## In-Zn-O in the amorphous phase (In:Zn at. ratio 2:1), O atom (bonded to 3 In and 1 Zn; 3.18 Å from the defect) at two interstitial H from a split H2 (charge 0; as one H on metal and a hydroxyl; the metals nearest to either H are Zn at 1.6 Å, Zn at 2.4 Å, In at 2.5 Å, Zn at 2.6 Å and In at 2.7 Å)
HSE06 on r2SCAN geometries results
remark: such values missed their lab check; a learned potential made the glass
NQCC C_Q for ¹⁷O: 2.94 MHz

## a-InGaZnO (In:Ga:Zn = 1:3:2), O atom (bonded to 1 Ga and 2 Zn; 1.68 Å from the defect) at an O vacancy holding two H (charge +2; as one H on metal and a hydroxyl; the missing O was bonded to 2 Ga and 2 Zn; nearest metals Zn at 1.5 Å, Ga at 1.9 Å, Zn at 2.2 Å, Ga at 2.3 Å and Ga at 3.3 Å)
HSE06 on r2SCAN geometries results
remark: such values missed their lab check; a learned potential made the glass; the sign means little, as η is near 1
NQCC C_Q for ¹⁷O: 3.81 MHz

## Ga-Zn-O in the amorphous phase (Ga:Zn at. ratio 2:1), O atom (bonded to 2 Ga and 1 Zn; 3.64 Å from the defect) at interstitial H (charge +1; as a hydroxyl; nearest metals Ga at 2.5 Å, Zn at 2.6 Å, Ga at 3.2 Å, Zn at 3.3 Å and Ga at 3.3 Å)
LAK on r2SCAN geometries results
remark: such values missed their lab check; a learned potential made the glass; includes a lasting rearrangement of the glass
NQCC C_Q for ¹⁷O: 3.89 MHz

## Ga-Zn-O in the amorphous phase (Ga:Zn at. ratio 5:1), O atom (bonded to 2 Ga and 1 Zn; 2.94 Å from the defect) at an O vacancy (charge +2; the missing O was bonded to 3 Ga; nearest metals Ga at 2.2 Å, Ga at 2.3 Å, Ga at 2.4 Å, Ga at 2.9 Å and Ga at 3.3 Å)
LAK on r2SCAN geometries results
remark: such values missed their lab check; a learned potential made the glass
NQCC C_Q for ¹⁷O: 4.86 MHz

## Ga-Zn-O in the amorphous phase (Ga:Zn at. ratio 1:2), O atom (bonded to 2 Ga and 1 Zn; 3.57 Å from the defect) at interstitial H (charge +1; as a hydroxyl; nearest metals Zn at 2.4 Å, Zn at 2.5 Å, Ga at 2.6 Å, Zn at 2.7 Å and Ga at 3.4 Å)
HSE06 on r2SCAN geometries results
remark: such values missed their lab check; a learned potential made the glass; includes a lasting rearrangement of the glass
NQCC C_Q for ¹⁷O: 5.11 MHz

## In-Zn-O in the amorphous phase (In:Zn at. ratio 1:5), O atom (bonded to 3 Zn; to 4 Zn without the defect; 2.48 Å from the defect) at interstitial H (charge +1; as a hydroxyl; nearest metals Zn at 2.2 Å, Zn at 2.3 Å, Zn at 2.5 Å, Zn at 2.8 Å and Zn at 2.9 Å)
r2SCAN results
remark: such values missed their lab check; a learned potential made the glass
NQCC C_Q for ¹⁷O: 4.05 MHz
EFG asymmetry parameter η: 0.67

## In-Ga-O in the amorphous phase (In:Ga at. ratio 2:1), O atom (bonded to 1 In and 2 Ga; 3.92 Å from the defect) at interstitial H (charge +1; as a hydroxyl; nearest metals In at 2.4 Å, In at 2.4 Å, In at 3.0 Å, Ga at 3.1 Å and Ga at 3.1 Å)
r2SCAN results
remark: such values missed their lab check; a learned potential made the glass
NQCC C_Q for ¹⁷O: 4.34 MHz
EFG asymmetry parameter η: 0.31

## a-InGaZnO (In:Ga:Zn = 2:1:3), O atom (bonded to 3 In; 3.69 Å from the defect) at interstitial H (charge +1; as a hydroxyl; nearest metals Zn at 2.4 Å, Zn at 2.5 Å, Zn at 2.6 Å, Ga at 2.9 Å and Zn at 3.2 Å)
HSE06 on r2SCAN geometries results
remark: such values missed their lab check; a learned potential made the glass; includes a lasting rearrangement of the glass
NQCC C_Q for ¹⁷O: 4.22 MHz

## a-InGaZnO (In:Ga:Zn = 2:1:2), O atom (bonded to 3 In and 1 Zn; to 2 In and 2 Zn without the defect; 1.90 Å from the defect) at an O vacancy (charge +2; the missing O was bonded to 2 In and 1 Zn; nearest metals In at 1.7 Å, In at 2.4 Å, Zn at 2.8 Å, Ga at 3.1 Å and Zn at 3.5 Å)
LAK on r2SCAN geometries results
remark: such values missed their lab check; a learned potential made the glass; the sign means little, as η is near 1
NQCC C_Q for ¹⁷O: -3.43 MHz

## a-InGaZnO (In:Ga:Zn = 2:3:1), O atom (bonded to 3 In and 1 Zn; to 2 In and 1 Zn without the defect; 3.98 Å from the defect) at interstitial H (charge +1; as a hydroxyl; nearest metals Ga at 2.4 Å, In at 2.5 Å, Ga at 2.5 Å, Ga at 2.8 Å and Ga at 3.0 Å)
r2SCAN results
remark: such values missed their lab check; a learned potential made the glass; includes a lasting rearrangement of the glass
NQCC C_Q for ¹⁷O: -2.16 MHz
EFG asymmetry parameter η: 0.67

## a-InGaZnO (In:Ga:Zn = 5:1:6), O atom (bonded to 1 In and 3 Zn; 2.96 Å from the defect) at an O vacancy holding one H (charge +1; as H on metal; the missing O was bonded to 1 In and 2 Zn; nearest metals Zn at 1.9 Å, Zn at 2.0 Å, In at 2.3 Å, Zn at 2.8 Å and Zn at 3.1 Å)
HSE06 on r2SCAN geometries results
remark: such values missed their lab check; a learned potential made the glass; includes a lasting rearrangement of the glass
NQCC C_Q for ¹⁷O: -1.97 MHz

## In-Ga-O in the amorphous phase (In:Ga at. ratio 1:5), O atom (bonded to 3 Ga at 1.87 to 1.92 Å), pristine, quenched model 6
r2SCAN with semicore states results
remark: such values missed their lab check; a learned potential made the glass
NQCC C_Q for ¹⁷O: 4.83 MHz

## amorphous InGaZnO₄ (a-InGaZnO₄), O atom (bonded to 1 Ga and 2 Zn; 3.11 Å from the defect) at interstitial H (charge -1; as H on metal; nearest metals Ga at 1.7 Å, Zn at 1.7 Å, Zn at 2.7 Å, Ga at 3.3 Å and Ga at 3.3 Å)
LAK on r2SCAN geometries results
remark: such values missed their lab check; a learned potential made the glass; usually not the lowest form at this charge; includes a lasting rearrangement of the glass
NQCC C_Q for ¹⁷O: 4.91 MHz

## Ga-Zn-O in the amorphous phase (Ga:Zn at. ratio 1:1), O atom (bonded to 1 Ga and 2 Zn; 3.83 Å from the defect) at an O vacancy (charge 0; the missing O was bonded to 1 Ga and 2 Zn; nearest metals Ga at 1.4 Å, Zn at 1.5 Å, Zn at 1.8 Å, Ga at 3.3 Å and Ga at 3.4 Å)
r2SCAN results
remark: such values missed their lab check; a learned potential made the glass
NQCC C_Q for ¹⁷O: 4.21 MHz
EFG asymmetry parameter η: 0.65

## In-Ga-O in the amorphous phase (In:Ga at. ratio 3:1), O atom (bonded to 3 In; 1.97 Å from the defect) at interstitial H (charge +1; as a hydroxyl; nearest metals In at 2.5 Å, In at 2.7 Å, In at 2.9 Å, In at 3.2 Å and In at 3.3 Å)
LAK on r2SCAN geometries results
remark: such values missed their lab check; a learned potential made the glass
NQCC C_Q for ¹⁷O: 4.35 MHz

## amorphous In-Ga-Zn oxide (In:Ga:Zn = 1:1:2), O atom (bonded to 1 In and 3 Zn; 3.57 Å from the defect) at an O vacancy with one H 2.4 Å away (charge -1; as H on metal; the missing O was bonded to 1 In, 1 Ga and 2 Zn; the metals nearest to the vacant site are Zn at 1.5 Å, Zn at 1.6 Å, In at 2.0 Å, Ga at 3.0 Å and Ga at 3.6 Å)
LAK on r2SCAN geometries results
remark: such values missed their lab check; a learned potential made the glass; it may ionize in a larger cell; metals trap two of the electrons, and in HSE06 such forms are almost never as stable as charge +1; includes a lasting rearrangement of the glass
NQCC C_Q for ¹⁷O: -1.25 MHz

## amorphous In-Zn oxide (In:Zn = 1:1), O atom (bonded to 1 In and 4 Zn; 3.49 Å from the defect) at interstitial H (charge -1; as H on metal; nearest metals Zn at 1.6 Å, Zn at 1.7 Å, In at 3.3 Å, Zn at 3.5 Å and In at 3.6 Å)
HSE06 on r2SCAN geometries results
remark: such values missed their lab check; a learned potential made the glass; usually not the lowest form at this charge
NQCC C_Q for ¹⁷O: -1.51 MHz

## In-Ga-O in the amorphous phase (In:Ga at. ratio 1:1), O atom (bonded to 3 Ga; 3.08 Å from the defect) at an O vacancy holding one H (charge -1; as H on metal; the missing O was bonded to 3 In and 1 Ga; nearest metals Ga at 1.5 Å, In at 2.4 Å, In at 2.4 Å, In at 2.5 Å and Ga at 3.6 Å)
r2SCAN results
remark: such values missed their lab check; a learned potential made the glass; it may ionize in a larger cell; metals trap two of the electrons, and in HSE06 such forms are almost never as stable as charge +1
NQCC C_Q for ¹⁷O: 6.97 MHz
EFG asymmetry parameter η: 0.15

## amorphous In-Ga-Zn oxide (In:Ga:Zn = 3:1:1), O atom (bonded to 3 In and 1 Ga at 1.86 to 2.35 Å), defect-free, quenched sample 7
r2SCAN with semicore states results
remark: such values missed their lab check; a learned potential made the glass
NQCC C_Q for ¹⁷O: -2.58 MHz

## amorphous In-Ga-Zn oxide (In:Ga:Zn = 1:4:1), O atom (bonded to 2 Ga and 1 Zn at 1.88 to 1.97 Å), defect-free, quenched sample 6
LAK on r2SCAN geometries results
remark: such values missed their lab check; a learned potential made the glass
NQCC C_Q for ¹⁷O: 2.25 MHz

## amorphous In-Zn oxide (In:Zn = 5:1), O atom (bonded to 3 In at 2.06 to 2.15 Å), defect-free, quenched sample 7
r2SCAN with semicore states results
remark: such values missed their lab check; a learned potential made the glass
NQCC C_Q for ¹⁷O: 5.25 MHz

## a-InGaZnO (In:Ga:Zn = 10:1:1), O atom (bonded to 4 In; 3.18 Å from the defect) at an O vacancy with one H 2.1 Å away (charge -1; as H on metal; the missing O was bonded to 3 In and 1 Zn; the metals nearest to the vacant site are In at 1.6 Å, In at 1.8 Å, Zn at 2.4 Å, In at 2.8 Å and In at 3.5 Å)
HSE06 on r2SCAN geometries results
remark: such values missed their lab check; a learned potential made the glass; it may ionize in a larger cell; metals trap two of the electrons, and in HSE06 such forms are almost never as stable as charge +1; the sign means little, as η is near 1
NQCC C_Q for ¹⁷O: 1.19 MHz

## amorphous In-Zn oxide (In:Zn = 1:2), O atom (bonded to 1 In and 3 Zn at 1.99 to 2.19 Å), defect-free, quenched sample 7
r2SCAN with semicore states results
remark: such values missed their lab check; a learned potential made the glass
NQCC C_Q for ¹⁷O: 1.51 MHz

## a-InGaZnO (In:Ga:Zn = 3:2:1), O atom (bonded to 2 In and 1 Ga at 1.84 to 2.13 Å), pristine, quenched model 6
r2SCAN with semicore states results
remark: such values missed their lab check; a learned potential made the glass
NQCC C_Q for ¹⁷O: 5.86 MHz

## amorphous Ga2O3, O atom (bonded to 3 Ga; 2.39 Å from the defect) at an O vacancy (charge 0; the missing O was bonded to 4 Ga; nearest metals Ga at 1.2 Å, Ga at 1.7 Å, Ga at 2.2 Å, Ga at 2.5 Å and Ga at 3.5 Å)
LAK on r2SCAN geometries results
remark: such values missed their lab check; a learned potential made the glass
NQCC C_Q for ¹⁷O: 3.79 MHz

## Ga-Zn-O in the amorphous phase (Ga:Zn at. ratio 1:5), O atom (bonded to 2 Ga and 2 Zn; 3.74 Å from the defect) at an O vacancy (charge 0; the missing O was bonded to 1 Ga and 3 Zn; nearest metals Ga at 1.5 Å, Zn at 1.6 Å, Zn at 2.7 Å, Zn at 2.8 Å and Zn at 3.1 Å)
HSE06 on r2SCAN geometries results
remark: such values missed their lab check; a learned potential made the glass
NQCC C_Q for ¹⁷O: 4.24 MHz

## amorphous In-Ga-Zn oxide (In:Ga:Zn = 1:3:6), O atom (bonded to 1 In, 1 Ga and 2 Zn; 2.71 Å from the defect) at interstitial H (charge -1; as H on metal; nearest metals Zn at 1.7 Å, Ga at 1.9 Å, Ga at 2.8 Å, In at 2.8 Å and Zn at 2.9 Å)
LAK on r2SCAN geometries results
remark: such values missed their lab check; a learned potential made the glass; usually not the lowest form at this charge; the sign means little, as η is near 1
NQCC C_Q for ¹⁷O: -2.34 MHz

## amorphous In-Ga oxide (In:Ga = 1:2), O atom (bonded to 3 Ga; 2.70 Å from the defect) at an O vacancy holding one H (charge +1; as H on metal; the missing O was bonded to 1 In and 3 Ga; nearest metals Ga at 1.9 Å, Ga at 1.9 Å, Ga at 2.4 Å, In at 2.7 Å and Ga at 3.2 Å)
HSE06 on r2SCAN geometries results
remark: such values missed their lab check; a learned potential made the glass
NQCC C_Q for ¹⁷O: 6.37 MHz

## a-InGaZnO (In:Ga:Zn = 4:1:1), O atom (bonded to 3 In; 3.30 Å from the defect) at interstitial H (charge +1; as a hydroxyl; nearest metals In at 2.4 Å, In at 2.6 Å, In at 2.7 Å, Ga at 2.8 Å and Ga at 2.8 Å)
LAK on r2SCAN geometries results
remark: such values missed their lab check; a learned potential made the glass; includes a lasting rearrangement of the glass; the sign means little, as η is near 1
NQCC C_Q for ¹⁷O: -5.31 MHz

## In-Zn-O in the amorphous phase (In:Zn at. ratio 1:3), O atom (bonded to 4 Zn; 3.32 Å from the defect) at an O vacancy holding one H (charge -1; as H on metal; the missing O was bonded to 3 In and 1 Zn; nearest metals Zn at 1.8 Å, In at 1.9 Å, Zn at 2.0 Å, In at 2.8 Å and In at 3.7 Å)
HSE06 on r2SCAN geometries results
remark: such values missed their lab check; a learned potential made the glass; it may ionize in a larger cell; metals trap two of the electrons, and in HSE06 such forms are almost never as stable as charge +1; includes a lasting rearrangement of the glass
NQCC C_Q for ¹⁷O: 1.91 MHz

## amorphous In₂O₃ (a-In₂O₃), O atom (bonded to 3 In; 2.69 Å from the defect) at an O vacancy with one H 2.6 Å away (charge -1; as H on metal; the missing O was bonded to 4 In; the metals nearest to the vacant site are In at 1.8 Å, In at 2.1 Å, In at 2.3 Å, In at 3.0 Å and In at 3.9 Å)
r2SCAN results
remark: such values missed their lab check; a learned potential made the glass; it may ionize in a larger cell; metals trap two of the electrons, and in HSE06 such forms are almost never as stable as charge +1
NQCC C_Q for ¹⁷O: 3.67 MHz
EFG asymmetry parameter η: 0.70

## a-InGaZnO (In:Ga:Zn = 5:1:3), O atom (bonded to 1 In and 3 Zn; 2.95 Å from the defect) at an O vacancy holding two H (charge +2; as one H on metal and a hydroxyl; the missing O was bonded to 2 In, 1 Ga and 1 Zn; nearest metals In at 2.2 Å, Zn at 2.2 Å, In at 2.3 Å, Ga at 2.3 Å and In at 3.4 Å)
r2SCAN results
remark: such values missed their lab check; a learned potential made the glass
NQCC C_Q for ¹⁷O: 1.48 MHz
EFG asymmetry parameter η: 0.85